Simulation summary

Calculations on SiF4 adsorbed on hydroxylated rutile SnO2(110), with 4.7 terminal OH and 4.7 bridging OH per nm² (coverage 0.78 per nm², intact) with ωB97M-V//r2SCAN+rVV10 (remark: not checked against measurements; depends on the slab's thickness) yield an E_ad (negative values indicate attraction to the surface) of -0.49 eV.
With r2SCAN + Landauer transport, we obtain for C at the asymmetric 61.9° grain boundary (1 -5 5)/(-7 -1 1) (Σ17) in fluorite CoSi2 (lowest arrangement found, 3.96 solute atoms per nm²) (remark: this method missed its lab check on pure metals' clean boundaries; a lower structure may exist; may not be converged) an increase in resistance-area product over the clean boundary of -0.86 fΩ m², a resistance-area product of 2.10 fΩ m², an average electron reflection coefficient, incident from the (1 -5 5) grain of 62.8 %, an average electron reflection coefficient, incident from the (-7 -1 1) grain of 62.4 % and a Landauer conductance per unit cross-sectional area of 0.2977 ×10¹⁵ S/m².
Calculations on an O atom (bonded to 2 In and 2 Zn at 1.84 to 2.12 Å) in amorphous InGaZnO_x (In/Ga/Zn molar ratio 1/1/2) (defect-free, quenched sample 2) with HSE06 on r2SCAN geometries (remark: such values missed their lab check; a learned potential made the glass) yield a ¹⁷O quadrupolar coupling constant C_Q of 2.25 MHz.
With optB88-vdW//rev-vdW-DF2, we obtain for the reaction Al(CH3)2ClF* → Al(CH3)ClF* + CH3* on Al-terminated Al3Ti(110) (remark: the same calculation in rev-vdW-DF2 missed its lab check) an E_a from the adsorbed reactant of 0.95 eV.
Calculations on the neutral hydrolysis of the Ge–H bond of SiGe in aqueous media (cluster model: Ge(SiH3)F2–H) (3 further explicit waters, in pure water, associative path) with ωB97M-V/SMD//B3LYP-D4 (remark: this method missed its lab check; ωB97M-V's barriers for Ge and SiGe are far above those from measured etch rates) yield a Gibbs free energy barrier at 25 °C (largest rise from the reactants or any preceding minimum) of 118.9 kJ/mol and a log10 of the per-bond transition state theory rate in s⁻¹ at 25 °C in pure H2O of -8.0.
With ωB97M-V/C-PCM//B3LYP-D4, we obtain for the aqueous-phase oxidation of SiH2(OH)-Ge(SiH3)3 (a model cluster for SiGe) with H2O2 at the Si-Ge bond (3 further explicit waters, etchant at 1 mol/L, multistep oxidation) (remark: this method missed its lab check; the change with temperature is unreliable; ωB97M-V's barriers for Ge and SiGe are far above those from measured etch rates) a log10 of the reaction rate per bond in 1/s from the Eyring equation at 80 °C with 1 M etchant of -2.3.
With transition-state theory on rev-vdW-DF2//r2SCAN+rVV10 (no better than guessing on published processes), we obtain for the initial uptake of tetrakis(dimethylamido)hafnium with no inhibitor on amorphous WO3 with 4.1 OH per nm² (a model of tungsten's native oxide) versus amorphous HfO2 with 6.7 OH per nm² (precursor at 10 Pa) (remark: this method missed its lab check on sticking probabilities; first steps on ideal surfaces, not a film's selectivity; one patch of a glass that a learned potential made; this approach missed its lab check on selectivity; uptake on oxidised W may be too high) a log₁₀ of the uptake-rate ratio of oxidized W to HfO2 at 150 °C of 0.0, a log₁₀ of the uptake-rate ratio of oxidized W to HfO2 at 250 °C of 0.0 and a log₁₀ of the uptake-rate ratio of oxidized W to HfO2 at 350 °C of -0.2.
Calculations on polar orthorhombic HfO2 with Sn substituting for 18.8% of the cations (stress-free, one quasi-random Hf26Sn6O64 cell, uniform polarization reversal with oxygen crossing the cation planes, through Pbcm) with r2SCAN (remark: not checked against measurements) yield a polarization switching barrier of 180.5 meV per formula unit, a ΔE between final and initial polarization states, E_final − E_initial, with dopants kept on their original sites of 1.3 meV per formula unit and a spontaneous polarization P_s (half the switched charge along c) of 78.0 μC cm⁻².
In experiments on AlSb (F-43m), the defect level above the valence band is 33 meV (for Zn, acceptor, ionisation energy) and the defect level above the valence band is 33 meV (for Zn, acceptor, ionization energy). Calculations on a Zn_Al center in AlSb with r2SCAN+rVV10 with HSE06 band edges + a hydrogenic model with r2SCAN's band mass (remark: spin-orbit coupling matters here, and is left out; this method missed its lab check) yield a (0/1−) CTL above the VBM of 0.06 eV and a (0/1−) CTL below the CBM of 1.70 eV.
Calculations on the gas-phase reaction WO(NH2)4 → WO(NH2)3 + NH2 with a collision-limit estimate on PBE0-D3(BJ) (remark: not checked against measurements) yield a maximum possible log10 k∞ at 200 °C, k∞ in s⁻¹ of -11.5, a maximum possible log10 k∞ at 300 °C, k∞ in s⁻¹ of -6.1 and a maximum possible log10 k∞ at 400 °C, k∞ in s⁻¹ of -2.4.
Calculations on the reaction [C2H2N3]* + Ru(tmm)(CO)3 → [C2H2N3]Ru(tmm)(CO)2* + CO (Ru(tmm)(CO)3 = tricarbonyl(trimethylenemethane)ruthenium) at a full inhibitor layer of 1,2,4-triazole (bound by triazole + NH2* → C2H2N3* + NH3; 3.4 per nm²), less one molecule per cell, on a-Si3N4 slab terminated by NH2 (4.3 nm⁻²) and NH (4.3 nm⁻²) (1.16 nm² cell) with ωB97M-V//r2SCAN+rVV10 (remark: not checked against measurements; its edge-sharing tetrahedra may be unusually reactive; one patch of a glass that a learned potential made; the slab has a lower form) yield an adsorbed-product state energy with respect to the isolated reactants of -0.11 eV.
With r2SCAN+rVV10, we obtain for the SiH2Cl2/MgO(100) adsorption system with a bare substrate (coverage 0.71 per nm², intact) (remark: a bond of the surface opens) a slab deformation energy of 1.30 eV, a deformation energy of the adsorbate of 3.27 eV, an interaction energy of the deformed adsorbate and surface of -6.02 eV, a nonlocal dispersion component of E_ads of -0.30 eV, a ΔZPVE upon adsorption of 0.04 eV and a top harmonic vibrational wavenumber of the adsorbate of 2231 cm⁻¹.